Computed values

| compound | system | method | Ni–S(ligand) WBI | minimum Ni–water Wiberg bond order | highest Wiberg bond index (WBI) between Ni and a coordinated water molecule |
|---|---|---|---|---|---|
| [Ni(CH4N2S)(H2O)5]²⁺(aq) | octahedral, triplet, ligand bound by 1 S; ligand, in any protonation state: thiourea | ωB97M-V/SMD//B3LYP-D4 with no outer waters | 0.31 | 0.14 | 0.16 |